Calculated properties

Formula	Space group	System	Method	Calculated band gap [eV]	experiment
tungsten	Cccm	-	DFT-HSE06	0.00	W (phase not stated): band gap 0 eV (a metal, no gap)
Cd2Cs2KMg2RbSb4	Fmm2	-	DFT-r2SCAN	0.62	-
H6NaPrRu	F-43m	-	SCAN+rVV10	0.00	-
NaLaTi2O6	P4/mmm	-	DFT (LDA)	1.90	-
AuMgY2	Fm-3m	at the lattice parameters of Y2AuZn	DFT-HSE06	0.00	-
AsHfTi	P-62m	at the lattice parameters of HfTiP	TASK	0.00	-
Hf5Ir4Rh	P4/mmm	at the lattice parameters of Hf5RhCo4	DFT-r2SCAN	0.00	-
chlorosilane	Cmc21	at 1 GPa	rev-vdW-DF2	5.18	-
Ga5In2PSb6	R3m	-	DFT-HSE06	0.00	-
C2SeSn4Te	P-6m2	-	HISS	0.00	-
AgGa2MnTe4	I-42m	-	DFT-HSE06	0.00	-
Nb5WC3N3	P3m1	-	BLYP	0.00	-